Calculations on a vanadium-for-Si substitution in low quartz (SiO2) (charge 0, spin 1/2, about C2 symmetry, nucleus: O with 1 Si at 1.62 Å and 1 V at 1.76 Å, 1.76 Å from the atom with the most spin, mean of 2 alike) with PBEsol on HSE06 geometries yield a Fermi contact hyperfine coupling a_iso of ¹⁷O of 1.93 MHz, an anisotropic ¹⁷O hyperfine coupling constant b (A∥ = a + 2b) of -5.61 MHz, an e²qQ/h for ¹⁷O of -3.02 MHz and a Voronoi atomic spin population ρ of 0.018 electrons.

With DD-PBE0 on HSE06 geometries, we obtain for N on O's site next to N on O's site in monoclinic HfO2 in P21/c (charge +2, spin 1, on the O site with 3 Hf at a mean 2.08 Å and the O site with 3 Hf at a mean 2.08 Å, about C1 symmetry, nucleus: O with 3 Hf at 2.06 to 2.11 Å, 2.66 Å from the atom with the most spin, mean of 2 alike) a Fermi contact hyperfine coupling a_iso of ¹⁷O of -4.22 MHz, an anisotropic ¹⁷O hyperfine coupling constant b (A∥ = a + 2b) of -2.19 MHz, an e²qQ/h for ¹⁷O of -0.87 MHz and a Voronoi atomic spin population ρ of 0.024 electrons.

With DD-PBE0 on HSE06 geometries, we obtain for a La_{Al} center in α-Al2O3 in R-3c, No. 167 (charge +2, spin 1, about C1 symmetry, nucleus: O with 3 Al at 1.88 to 2.00 Å and 1 O at 2.12 Å, with the most spin, mean of 2 alike) a Fermi contact hyperfine coupling a_iso of ¹⁷O of -31.8 MHz, an anisotropic ¹⁷O hyperfine coupling constant b (A∥ = a + 2b) of -47.4 MHz, an e²qQ/h for ¹⁷O of -9.82 MHz and a Voronoi atomic spin population ρ of 0.578 electrons.